First-principles data

At the one-shot HSE06 on r²SCAN+rVV10 orbitals and geometries level, a free-standing (100) film of 6 cation layers cut from monoclinic (P21/c) HfO2 (with 3 H2O taken up on each face per 27 Å² cell) (remark: not checked against measurements) shows an energy measured from the monoclinic (P21/c) bulk and a reservoir of free H2O at 0 K of -64.1 meV per cation.
At the PBEsol on r²SCAN+rVV10 geometries level, a free-standing (-111) film of 5 cation layers cut from monoclinic (P21/c) ZrO2 (with 1 H2O taken up on each face per 44 Å² cell) (remark: not checked against measurements) shows an energy measured from the monoclinic (P21/c) bulk and a reservoir of free H2O at 0 K of 168.5 meV per cation.
At the LDA on r²SCAN+rVV10 geometries level, a t-Hf0.5Zr0.5O2 (100) slab in vacuum (P42/nmc, 8 cation layers) (indices based on a 3.6 × 3.6 × 5.2 Å unit cell, layered Hf/Zr ordering, 2 adsorbed H2O per face, 37 Å² surface cell) (remark: not checked against measurements) shows an energy measured from the monoclinic (P21/c) bulk and a reservoir of free H2O at 0 K of 89.7 meV per cation and an energy of the parent bulk crystal relative to the bulk monoclinic (P21/c) phase of 84.5 meV per cation.